First-principles data

According to r2SCAN, Zr8Mo (space group I4/mmm) has an enthalpy of formation of 0.08 eV/atom.